Calculated properties

With PBEsol, we obtain for In4P3As (space group R3m) an average volume per atom of 26.1 Å^3/atom.